DFT results

B3LYP-D4/C-PCM predicts that the first transition state in the aqueous cleavage of the Si-N bond of Si(OH)F2-NHSiH3 (a cluster model of silicon nitride) by HO2⁻ (keeping its O-O bond) (3 further explicit waters, etchant at 1 mol/L, associative path; at this point: Si-O forms) has an internuclear distance of the scissile Si–N bond to the leaving group of 1.686 Å, an imaginary frequency magnitude of 47 cm-1, a length of the forming Si–O bond of 2.903 Å and an entering group–reaction centre–leaving group angle of 73 °.
RPBE//rev-vdW-DF2 predicts that the reaction Ru(C2H5)Cp(CO)2* → Ru(cyclo[CCHCHCHCH])(C2H5)(CO)2* + H* on Ru(10-15) precovered with 8.9 CO per nm² (1.69 nm² cell) (remark: the barrier may be far too high, as the path may not begin at the reactant's lowest pose; the reactant is unbound in this method, so this means little) has an activation energy from the adsorbed reactant of 1.22 eV.
r²SCAN gives a Ca–vacancy defect pair (CaGa–VN) in alpha-GaN (in its lowest form at each charge) (remark: not checked against measurements) a relaxation volume of the defect with charge 0 of 6.7 Å3, a rate of change of formation energy with (001) in-plane biaxial tensile strain at charge 0 of -163 meV/%, a minimum ∂E_form/∂ε over orientations, uniaxial tension along [100] with lateral relaxation, charge state 0 of -71 meV/% and a highest slope of formation energy vs. tensile strain among defect orientations, uniaxial stress along [100], charge 0 of -22 meV/%.
DD-PBE0 on HSE06 geometries predicts that Ga on Ge's site next to Ga on Ge's site in rutile GeO2 (P42/mnm) (charge 0, spin 1, about Cs symmetry, nucleus: O with 2 Ge at 1.96 to 2.02 Å and 1 Ga at 2.08 Å, 3.0 Å from the atom with the most spin) has a ¹⁷O hyperfine coupling (A_xx + A_yy + A_zz)/3 of -27.0 MHz, a ¹⁷O anisotropic HFCC A_aniso (A∥ = A_iso + 2A_aniso) of -63.4 MHz, an oxygen-17 quadrupole coupling constant (QCC) of -11.8 MHz and a site spin magnetisation (Voronoi-cell integration) of 0.832 electrons.
r²SCAN with half a core hole gives an O atom (neighbours Ga at 1.82 Å (which has 4 O), In at 2.11 Å (5 O), In at 2.18 Å (5 O); 3.09 Å from the defect) at an O vacancy (charge 0; the missing O was bonded to 2 In and 1 Ga; nearest metals Zn at 1.5 Å, Ga at 1.8 Å, In at 2.2 Å, In at 2.4 Å and In at 3.7 Å) in amorphous 1:2:1 indium-gallium-zinc oxide (1 eV broadening, energy scale calibrated to ZnO's measured peak) (remark: such values missed their lab check; a learned potential made the glass) an oxygen K-edge XAS onset (0.25 Mb cross-section threshold) of 531.80 eV, a centre of gravity of the oxygen K-edge X-ray absorption spectrum over 528–548 eV of 538.43 eV, a location of the 1st of 2 maxima in the O K-edge absorption cross-section of 533.4 eV and an energy position of oxygen K-edge XANES peak 2 of 2 of 537.0 eV.
r²SCAN+rVV10//rev-vdW-DF2 gives the reaction Ni(acac)2(g) + 3 N2H4(g) → Ni(s) + 6 HCN(g) + 4 CO(g) + 10 H2(g) (acac: acetylacetonate) (remark: this method missed its lab check, putting depositions too far uphill) a reaction energy (electronic) of 15.24 eV, a ΔG_rxn (200 °C, each gas at 1 bar) of 1.60 eV, a ΔG_rxn (300 °C, each gas at 1 bar) of -0.65 eV and a ΔG_rxn (400 °C, each gas at 1 bar) of -2.92 eV.
r²SCAN+rVV10 predicts that the band of the antisymmetric Hf-O stretch of O bonded to two Hf (mixed with the antisymmetric Hf-O stretch of O bonded to three Hf; one mode per cell) at the reacting site after the step O-H* + O-Hf(OH)3* → (O)2Hf(OH)2* + H2O (earlier: HfCl4 binds at O-H and loses Cl as HCl, then H2O replaces the grafted group's Cl with OH, releasing HCl (three times)) on hydroxylated m-HfO₂(-111) with 2.3 terminal and 2.3 bridging OH groups per nm² (1.3 nm² cell) (remark: the product may have lower forms; less sure, as it couples to atoms that were held) has a contribution of the assigned motion to the band of 54 %.
r²SCAN ΔSCF on r²SCAN+rVV10 geometries predicts that a Sn atom (in C8H26N4Sn; bonded to 4 N, and to Ge of the surface) of reacted Sn(NMe2)4 (turned into C8H26N4Sn (with H2 from the slab, on Ge)) on Si₀.₅Ge₀.₅(100) with every Si–Ge dimer saturated by OH (on Si) and H (on Ge), adjacent dimers in a row oppositely oriented (coverage 0.82 per nm²) (remark: not checked against measurements; one random arrangement of the alloy; other products may be lower) has a core-level shift ΔE_B of Sn 3d5/2 referenced to Sn bonded to 4 N in isolated TDMASn molecules of -0.78 eV, an initial-state part of the Sn 3d5/2 shift (relative to Sn bonded to 4 N in gaseous Sn(NMe2)4) of 1.00 eV and a final-state (screening) part of the Sn 3d5/2 shift (relative to Sn bonded to 4 N in gaseous Sn(NMe2)4) of -1.78 eV.
transition-state theory on RPBE with PBEsol's prefactor predicts that Y/Rh(111) (single adatom) (remark: the same calculation in r2SCAN+rVV10 missed its lab check on barriers) has a hop frequency per pathway in the easiest direction at 25 °C of 3.2e+09 s⁻¹, a hop frequency per pathway in the easiest direction at 100 °C of 1.1e+10 s⁻¹ and a hop frequency per pathway in the easiest direction at 250 °C of 4.9e+10 s⁻¹.
rev-vdW-DF2 predicts that the reaction CH3CH2NCH2* → CH2CH2NCH2* + H* on Al-terminated Ni2Al3(10-11) (remark: this method missed its lab check) has an activation energy from the adsorbed reactant of 1.65 eV and an E_TS relative to the gas-phase reactant of -0.92 eV.
HSE06 on r²SCAN geometries predicts that AlSb (F-43m) with Si on 3.12% of the Sb sites (5.4×10²⁰ cm⁻³) (periodic array of neutral dopants, at the undoped r2SCAN+rVV10 lattice, no spin-orbit coupling) (remark: not checked against measurements) has an E_VBM − E_F of the pure host at equal hole concentration with a homogeneous compensating background charge of 0.180 eV.
RPBE gives rhodium silicide (Rh₂Si) (Pnma) (Co2Si-type structure, axes b < a < c, in shear on (101) along [010], other stresses relaxed) a shear force per unit deformed area at 1.4% shear strain of 1.46 GPa, a shear force per unit deformed area at 3.5% shear strain of 3.60 GPa, a shear force per unit deformed area at 7% shear strain of 6.77 GPa, a shear force per unit deformed area at 10.5% shear strain of 8.94 GPa, a shear force per unit deformed area at 12.2% shear strain of 9.38 GPa and a shear force per unit deformed area at 14% shear strain of 9.43 GPa.
r²SCAN ΔSCF on HSE06 geometries gives an O atom (bonded to 1 H at 0.98 Å, 1 Zn at 2.00 Å and 2 In at 2.11 to 2.50 Å; bonded to the added H; 6.6 Å into the amorphous In3GaZn2O8 from the other interface) at W on In's site with added H (charge +4; 7.1 Å into the amorphous In3GaZn2O8 from the interface) in a stack of a-Al₂O₃-coated a-In₃GaZn₂O₈ (remark: atoms' shifts narrowly missed their lab check; one small model of the interface; includes a wider rearrangement of the stack) an O 1s chemical shift from the average binding energy in the bulk-like region of the amorphous In₃GaZn₂O₈ in the absence of the defect of 2.56 eV.
r²SCAN molecular dynamics predicts that the recoil ejection of SiCl2 from the surface of a-Si₃N₄ with NH₂ and NH (reconstructed) + 6.9 HCl nm⁻² (kick along the outward normal to the group SiCl2 as a whole, which has 2 Si-N bonds to the surface and whose Si lies 4.09 Å below the highest atom, 1.16 nm² cell at 0 K, one trajectory after a recoil of 28.07 eV, the departing fragment being the kicked atoms with any ligands that hung on them, less any that have broken away) (remark: a learned potential made the glass) has an E_⊥ of the departing fragment at 7.3 fs of 25.95 eV, an E_⊥ of the departing fragment at 14.65 fs of 22.34 eV, an E_⊥ of the departing fragment at 22.08 fs of 18.96 eV, an E_⊥ of the departing fragment at 31.04 fs of 15.95 eV, an E_⊥ of the departing fragment at 40.45 fs of 14.17 eV and an E_⊥ of the departing fragment at 50.54 fs of 12.52 eV.
r²SCAN with a full core hole gives an O atom (neighbours Zn at 2.04 Å (which has 5 O), Zn at 2.07 Å (4 O), In at 2.08 Å (5 O), Zn at 2.15 Å (4 O); 2.41 Å from the defect) at an O vacancy (charge +2; the missing O was bonded to 1 In and 3 Zn; nearest metals Zn at 2.2 Å, Zn at 2.2 Å, Zn at 2.3 Å, In at 2.4 Å and Zn at 3.0 Å) in amorphous 1:3:6 indium-gallium-zinc oxide (1 eV broadening, energy scale calibrated to ZnO's measured peak) (remark: such values missed their lab check; a learned potential made the glass; includes a lasting rearrangement of the glass) an oxygen K-edge XAS onset (0.25 Mb cross-section threshold) of 531.43 eV, a centre of gravity of the oxygen K-edge X-ray absorption spectrum over 528–548 eV of 538.47 eV, a location of the 1st of 4 maxima in the O K-edge absorption cross-section of 533.5 eV, an energy position of oxygen K-edge XANES peak 2 of 4 of 536.1 eV, an E_peak (O K-edge absorption, peak 3 of 4) of 540.3 eV and a photon energy of the 4th of 4 absorption maxima at the oxygen K edge of 546.3 eV.
TASK predicts that interstitial H near the interface of amorphous ZrO2 on amorphous Al2O3 (4.7 Å into the amorphous Al2O3 from interface 2, bonded to 1 O at charge +1, bonded to 2 Al at charge -1) (remark: one site in one model; its depth differs with its charge; the same calculation in HSE06 missed its lab check) has an effective correlation energy U_eff at charge state 0 of -3.37 eV.